First-principles data

Calculations on LiCdSiO3(OH) (P21) with r2SCAN+D4 yield a modulus of rigidity of 20 GPa and an E of 55 GPa. Calculations on LiAg2SbS4 (I-4, #82) with r2SCAN+rVV10 yield a modulus of rigidity of 12 GPa and an E of 33 GPa. With r²SCAN, we obtain for ScVO4 (Cmcm) a modulus of rigidity of 50 GPa and an E of 128 GPa. Calculations on AgZnF4 (P21/c, #14) with r²SCAN yield a modulus of rigidity of 23 GPa and an E of 61 GPa. Calculations on NbPd3Te (Amm2) with r²SCAN yield a modulus of rigidity of 32 GPa and an E of 79 GPa. With r2SCAN+rVV10, we obtain for Cs2Cu2TiSnO6 (P21/m) a modulus of rigidity of 14 GPa and an E of 37 GPa. With r2SCAN+U+rVV10, we obtain for CaTi4O8 (P-1, #2) a modulus of rigidity of 53 GPa and an E of 134 GPa. With r²SCAN, we obtain for Ti2NbBC2O (P-3m1, #164) a modulus of rigidity of 100 GPa and an E of 239 GPa. Calculations on ScZr5ZnSb (Pmm2, #25) with r2SCAN+rVV10 yield a modulus of rigidity of 51 GPa and an E of 130 GPa. With r2SCAN+U, we obtain for Mg4NiO5 (Ama2) a modulus of rigidity of 84 GPa and an E of 215 GPa. With r²SCAN, we obtain for Pd5Ge3 (C2/c) a modulus of rigidity of 35 GPa and an E of 97 GPa. With r2SCAN+rVV10, we obtain for CuNbF8 (P21/c) a modulus of rigidity of 14 GPa and an E of 36 GPa. With r2SCAN+rVV10, we obtain for CsCuSiS3 (C2/m, #12) a modulus of rigidity of 6 GPa and an E of 17 GPa. With r²SCAN, we obtain for K2Zr3N4Te (P4/nmm, #129) a modulus of rigidity of 32 GPa and an E of 84 GPa. Calculations on BaBe2N2 (I4/mcm, #140) with r²SCAN yield a modulus of rigidity of 64 GPa and an E of 159 GPa. Calculations on Pb3HfO8 (P2, #3) with r2SCAN+rVV10 yield a modulus of rigidity of 53 GPa and an E of 141 GPa. With r²SCAN, we obtain for Ag2ZnSiSe4 (I-4, #82) a modulus of rigidity of 16 GPa and an E of 44 GPa. With r²SCAN, we obtain for Y3SnN (P63/mmc, #194) a modulus of rigidity of 42 GPa and an E of 105 GPa. With r²SCAN, we obtain for HfPdAuIn (F-43m, #216) a modulus of rigidity of 27 GPa and an E of 77 GPa. Calculations on Ni2RuPt (P4/mmm, #123) with r²SCAN yield a modulus of rigidity of 90 GPa and an E of 237 GPa. With r²SCAN, we obtain for ordered Mg0.75Zn0.25Te (I-42m, #121) a modulus of rigidity of 16 GPa and an E of 41 GPa. With r2SCAN+rVV10, we obtain for ordered GeSe0.75S0.25 (R-3m, #166) a modulus of rigidity of 22 GPa and an E of 53 GPa. With r2SCAN+rVV10, we obtain for BaY2Te4 (I-42d) a modulus of rigidity of 15 GPa and an E of 30 GPa. Calculations on PtCu8 (I4/mmm, #139) with r²SCAN yield a modulus of rigidity of 61 GPa and an E of 165 GPa. Calculations on LiAgHgSnS4 (I-4, #82) with r²SCAN yield a modulus of rigidity of 15 GPa and an E of 40 GPa. Calculations on WB2 (Pmmn, #59) with r²SCAN yield a modulus of rigidity of 253 GPa and an E of 600 GPa. Calculations on Y4Si2PO8Cl (P21/m, #11) with r²SCAN yield a modulus of rigidity of 63 GPa and an E of 155 GPa. Calculations on Ti4CuAu3 (P4mm) with r²SCAN yield a modulus of rigidity of 67 GPa and an E of 176 GPa. With r²SCAN, we obtain for Al8SnO14 (C2/m) a modulus of rigidity of 92 GPa and an E of 235 GPa. Calculations on BaPoO3 (Pnma) with r²SCAN yield a modulus of rigidity of 55 GPa and an E of 143 GPa. Calculations on Zr3O (P63/mmc, #194) with r²SCAN yield a modulus of rigidity of 38 GPa and an E of 104 GPa. With r2SCAN+rVV10, we obtain for Ba5Ag2As2S (C2/m, #12) a modulus of rigidity of 13 GPa and an E of 35 GPa.